Calculated properties

Q: What does r2SCAN give for an O atom (bonded to 1 In and 3 Ga; to 3 Ga without the defect; 3.33 Å from the defect) at an O vacancy (charge 0; the missing O was bonded to 1 In, 1 Ga and 2 Zn; nearest metals Zn at 1.7 Å, In at 1.7 Å, Zn at 1.8 Å, Ga at 2.4 Å and Ga at 3.6 Å) in amorphous In-Ga-Zn oxide (In:Ga:Zn = 1:4:1) (remark: such values missed their lab check; a learned potential made the glass)?
A: The quadrupole coupling C_Q of ¹⁷O is 3.20 MHz and the field-gradient asymmetry η is 0.71.